r²SCAN gives S on O's site next to a vacancy of O in monoclinic HfO2 (P21/c) (charge -2, on the O site with 3 Hf at 2.04 to 2.14 Å) (remark: such values missed their lab check, which had only other elements; the frozen core may make Hf's shifts 10 to 20% too large) an initial-state Hf 4f BE shift vs. pristine bulk (one atom, 4.4 Å from defect center) of -0.54 eV.